Computed values

crystal; symmetry; system; theory; result
ordered Mg0.2Cd0.8Se; No. 160; (01-120) face, MgCd4Se5 termination above MgCd4Se5; r²SCAN+rVV10; "average surface energy 0.50 J m⁻²; mean tensile surface stress τ (in-plane average) 0.2 N/m"
PbTe3; No. 123; (111) face, PbTe termination above 2 Te and, on the other side, 2 Te termination above PbTe; r²SCAN+rVV10; "average surface energy 0.33 J m⁻²; mean tensile surface stress τ (in-plane average) -0.3 N/m"
C20H26MnN4O12S2; No. 2; (1-10) face, H (out of MnC2H4N2O4) termination above C (out of C4O), HN (out of H2N), C (out of CH2), H (out of HO2), C (out of CH) and CH and, on the other side, H2O (out of CH2O) termination above 2 O (out of HO2), 2 H, H, 2 H (out of CH2), H (out of H2N), C3O (out of C4O), CS, MnC2H3N2O4 (out of MnC2H4N2O4) and CS; r²SCAN+rVV10; "average surface energy 0.27 J m⁻²; E − E_VBM of occupied surface states 0.11 eV; E_CBM − E_SS (lowest unoccupied surface state) 0.14 eV; mean tensile surface stress τ (in-plane average) 0.3 N/m"
IrSbS; Pca21; (001) surface, ending in Sb over Ir and, on the other side, ending in S over Ir; r²SCAN; "average surface energy 1.30 J m⁻²; mean tensile surface stress τ (in-plane average) 0.2 N/m"
ScHf3Si4; No. 6; (001) face, Sc termination above Si and, on the other side, Hf termination above Si, Si, Hf and Hf; r²SCAN; "average surface energy 2.21 J m⁻²; mean tensile surface stress τ (in-plane average) 0.1 N/m"
Ta2Co; No. 140; (110) face, 2 Ta termination above Ta and, on the other side, Ta termination above 2 Co; r²SCAN; "average surface energy 3.01 J m⁻²; mean tensile surface stress τ (in-plane average) 2.8 N/m"
Ni2GaSbO6; No. 146; (11-20) face, O termination above O and O and, on the other side, O termination above O, O and Ni2GaSb; r²SCAN+U; "average surface energy 1.80 J m⁻²; E − E_VBM of occupied surface states 1.12 eV; E_CBM − E_SS (lowest unoccupied surface state) 0.31 eV; mean tensile surface stress τ (in-plane average) 1.2 N/m"
Rh2As; Fm-3m; (100) surface, ending in 2 Rh over As and, on the other side, ending in As over 2 Rh; r²SCAN; "average surface energy 1.87 J m⁻²; mean tensile surface stress τ (in-plane average) 2.7 N/m"
La2MgPt4Si3; No. 115; (100) face, LaMgPt2Si termination above LaPt2Si2 and, on the other side, LaPt2Si2 termination above LaMgPt2Si; r²SCAN; "average surface energy 1.24 J m⁻²; mean tensile surface stress τ (in-plane average) 1.8 N/m"
Sr2Pt2Cd; Immm; (101) surface, ending in Cd over Sr and, on the other side, ending in Sr over 2 Pt; r²SCAN; "average surface energy 0.83 J m⁻²; mean tensile surface stress τ (in-plane average) 1.3 N/m"
Hf3Si2; No. 127; (110) face, Hf termination above 2 Hf and, on the other side, Si termination above Hf2Si2; r²SCAN; "average surface energy 2.41 J m⁻²; mean tensile surface stress τ (in-plane average) 2.2 N/m"
BaAu2Sn2; No. 129; (001) face, Ba termination above Sn and, on the other side, Au termination above 2 Sn; r²SCAN; "average surface energy 0.84 J m⁻²; mean tensile surface stress τ (in-plane average) -0.3 N/m"
Mn13Si3; No. 99; (101) face, Mn7Si termination above Mn6Si2 and, on the other side, Mn6Si2 termination above Mn7Si; r²SCAN; "average surface energy 1.64 J m⁻²; mean tensile surface stress τ (in-plane average) -0.6 N/m"
CdZnTe2; R3m; (01-18) surface, ending in Te over CdZnTe and, on the other side, ending in CdZnTe over Te; r²SCAN+rVV10; "average surface energy 0.38 J m⁻²; mean tensile surface stress τ (in-plane average) 0.3 N/m"
1H-CaAlSi; No. 187; (10-10) face, Al termination above Si and, on the other side, Ca termination above Si; r²SCAN; "average surface energy 1.22 J m⁻²; mean tensile surface stress τ (in-plane average) 1.1 N/m"
MnCr2Se4; No. 12; (20-1) face, Se termination above Cr, Se and Mn and, on the other side, Se termination above Cr; r²SCAN; "average surface energy 0.41 J m⁻²; mean tensile surface stress τ (in-plane average) 0.7 N/m"
Sr2Au3GaAl4; No. 115; (001) face, Sr termination above Au and, on the other side, Al termination above AuGa; r²SCAN; "average surface energy 1.15 J m⁻²; mean tensile surface stress τ (in-plane average) 0.3 N/m"
Sc2IrPt; No. 123; (100) face, IrPt termination above 2 Sc and, on the other side, 2 Sc termination above IrPt; r²SCAN; "average surface energy 2.25 J m⁻²; mean tensile surface stress τ (in-plane average) 1.2 N/m"
Cd2Sn2Sb3P; No. 5; (001) face, Sb termination above Cd and, on the other side, Cd termination above Sb; r²SCAN+rVV10; "average surface energy 0.62 J m⁻²; mean tensile surface stress τ (in-plane average) 1.3 N/m"
antiperovskite Yb3SnO; -; (100) face, YbSn termination above Yb2O and, on the other side, Yb2O termination above YbSn; r²SCAN; "average surface energy 1.08 J m⁻²; mean tensile surface stress τ (in-plane average) 0.6 N/m"
Ba6Bi3O; Cmc21; (221) surface, ending in Ba over Ba and Ba and, on the other side, ending in 2 Ba over Ba; r²SCAN+rVV10; "average surface energy 0.42 J m⁻²; mean tensile surface stress τ (in-plane average) 0.4 N/m"
GdPtP; No. 187; (10-10) face, Gd termination above Pt and, on the other side, P termination above Pt; r²SCAN; "average surface energy 1.79 J m⁻²; mean tensile surface stress τ (in-plane average) 0.7 N/m"
YbNi3; No. 166; (10-11) face, Yb termination above Ni and, on the other side, Ni termination above Yb; r²SCAN; "average surface energy 1.77 J m⁻²; mean tensile surface stress τ (in-plane average) 2.2 N/m"
Yb3Pd2Ga9; Immm; (011) surface, ending in half a plane of Ga over Ga and Yb and, on the other side, ending in half a plane of Ga over YbGa; r²SCAN; "average surface energy 1.17 J m⁻²; mean tensile surface stress τ (in-plane average) 0.7 N/m"